Computed values

optB88-vdW//r²SCAN+rVV10 gives the reaction C2H5S2* → C2H5S* + S* at a full inhibitor layer of 1,2-ethanedithiol (bound by ethanedithiol → C2H5S2* + ½ H2; 3.4 per nm²) on bare W(110) surface (cell footprint 1.48 nm²) (remark: r2SCAN+rVV10 missed its lab check on layers' densities and losses; the products may lie far above their lowest places) a ΔEr (products adsorbed on the surface) of -0.71 eV.
r²SCAN+rVV10 gives tetraisopropoxohafnium adsorbed on O-covered TiN(111) (1 ML O in the sites the next N layer would occupy), 1/3 of the O carrying H (cell footprint 1.62 nm²) an adsorption-induced dipole moment per cell, positive if its positive end points away from the surface of 0.33 e Å, a change in work function upon adsorption of -0.37 eV, a zero-point vibrational energy correction to E_ads of -0.02 eV and a ΔS_ads (harmonic, 250 °C, 1 bar) of -280 J/(mol K).
transition-state theory on HSE06-D3(BJ)//r²SCAN+rVV10 predicts that tricarbonyl(trimethylenemethane)ruthenium adsorbed on a full inhibitor layer of (dimethylamino)trimethylsilane (bound by SiMe3(NMe2) + H* → SiC3H9* + C2H7N; 3.1 per nm²), less one molecule per cell, on hydroxylated m-HfO2(-111) (2.3 terminal OH/nm², 2.3 bridging OH/nm²) (surface cell area 1.31 nm², p = 10 Pa) (remark: not checked against measurements; the reference layer relaxed to a lower form; with estimated vibrations) has a base-10 logarithm of the equilibrium fractional coverage of the intact adsorbate at 250 °C, without reactions of -9.7.
r²SCAN+rVV10 predicts that H2O adsorbed on a full inhibitor layer of 2,2,6,6-tetramethyl-3,5-heptanedione (enol) (bound by Hthd → C11H19O2* + ½ H2; 1.9 per nm²) on bare Ru(0001) surface (cell footprint 1.57 nm²) (remark: the reference surface relaxed to a lower form) has an adsorption-induced dipole moment per cell, positive if its positive end points away from the surface of 0.05 e Å, a change in work function upon adsorption of -0.06 eV, a zero-point vibrational energy correction to E_ads of 0.13 eV and a ΔS_ads (harmonic, 250 °C, 1 bar) of -161 J/(mol K).
r²SCAN+rVV10 gives MoO2Br2 adsorbed on a full inhibitor layer of acetic acid (bound by AcOH → C2H3O* + O* + ½ H2; 3.9 per nm²) on bare Mo(110) surface (cell footprint 1.54 nm²) a minimum adsorbate–surface Mo–Mo distance of 2.70 Å.
transition-state theory on r²SCAN+rVV10 predicts that the reaction AlH3(NMe3) → AlH3* + NMe3* (AlH3(NMe3) = trihydrido(trimethylamine)aluminium) at a full inhibitor layer of butanethiol (bound by BuSH → C4H9S* + ½ H2; 6.1 per nm²) on bare Cu(111) surface (surface cell area 1.48 nm², p = 10 Pa) (remark: not checked against measurements; a by-product's leaving isn't counted; a higher saddle may lie on the way; an unconfirmed saddle; includes a rearrangement of the surface; other bonds change too; the inhibitors move aside, over an unknown barrier; with estimated vibrations) has a log10 of the net rate per site in s⁻¹ at 150 °C, for this reaction in the absence of competing ones of -23.5, a log10 of the net rate per site in s⁻¹ at 250 °C, for this reaction in the absence of competing ones of -19.0 and a log10 of the net rate per site in s⁻¹ at 350 °C, for this reaction in the absence of competing ones of -15.9.
r²SCAN+rVV10 predicts that the reaction Co(C5H5)* + H2 → CoH* + CpH on amorphous SiO2 with 4.1 OH per nm², carrying the product of O-H* + CoCp2 → O-Co(C5H5)* + CpH (1.45 nm² cell) (remark: one patch of a glass that a learned potential made; the precursor's own reaction is doubtful; the slab has a lower form) has a dTS(H–C) of the bond formed in the reaction of 1.48 Å, a dTS(Co–H) of the bond formed in the reaction of 1.46 Å, a H-H separation in the transition state, bond broken in the reaction of 1.92 Å, a Co-C interatomic distance at the TS geometry (min. of 5 bonds broken in the reaction) of 2.03 Å, a longest cobalt–carbon distance in the transition state among the 5 such bonds broken in the reaction of 2.14 Å and a lower bound on the imaginary frequency along the reaction coordinate at the transition state of 658 cm⁻¹.
transition-state theory on optB88-vdW//r²SCAN+rVV10 gives the reaction O-H* + SiHCl3 → O-SiHCl2* + HCl on a-Al2O3 slab with 7.2 surface OH per nm² (surface cell area 1.11 nm², p = 10 Pa) (remark: r2SCAN+rVV10 missed its lab check on sticking probabilities; a lower path may exist; an adduct forms first, over the path's highest saddle; includes a surface proton's move; one patch of a glass that a learned potential made; other bonds change too; the slab has a lower form) a log10 of the rate constant from the adsorbed state in s⁻¹ at 250 °C of 11.6.
HSE06-D3(BJ)//r²SCAN+rVV10 with a ωB97M-V cluster correction predicts that the reaction Si-H* + RuCp2 → Si-Ru(C5H5)* + CpH (RuCp2 = bis(cyclopentadienyl)ruthenium) on Si(110) at 1 ML H coverage (one H on every top-layer Si) (cell footprint 1.25 nm²) (remark: r2SCAN+rVV10 missed its lab check on barriers) has a saddle-point energy relative to the isolated reactants of 2.38 eV.
optB88-vdW//r²SCAN+rVV10 predicts that bis(ethylcyclopentadienyl)ruthenium adsorbed on β-Si3N4(0001) with 6.0 Si-H and 6.0 NH per nm² (1.50 nm² cell) (remark: not checked against measurements) has a ΔE_ads for the molecularly adsorbed state (negative = stable) of -0.93 eV.
transition-state theory on r²SCAN+rVV10 gives the reaction Mo(PhEt)2 → Mo(PhEt)* + PhEt (Mo(PhEt)2 = bis(ethylbenzene)molybdenum) on OH-covered wurtzite CoO(0001) (5.7 bridging OH/nm²) as a model for the native oxide on Co (surface cell area 1.40 nm², p = 10 Pa) (remark: this method missed its lab check on sticking probabilities; a lower path may exist) an Arrhenius activation energy of the reaction from the adsorbed state at 250 °C of 0.95 eV, a log10(A / s⁻¹) for the reaction from the adsorbed state at 250 °C of 13.2, a log10 of the rate constant from the adsorbed state in s⁻¹ at 250 °C of 4.1, a log10(k_rev/s⁻¹) at 250 °C of 1.7 and a log10 of the reaction probability per surface collision at 250 °C of -4.5.
rev-vdW-DF2//r²SCAN+rVV10 predicts that the reaction Ru(EtCp)2 → C14H17Ru* + H* (by C-H scission; Ru(EtCp)2 = bis(ethylcyclopentadienyl)ruthenium) at a full inhibitor layer of bis(dimethylamino)dimethylsilane (bound by SiMe2(NMe2)2 + H* → SiC4H12N* + C2H7N; 2.0 per nm²), less one molecule per cell, on Mo native oxide, modeled as a-MoO3 with 4.1 OH/nm² (cell footprint 1.46 nm²) (remark: not checked against measurements; one patch of a glass that a learned potential made) has a reaction energy from the separated reactants to the adsorbed products of -0.14 eV.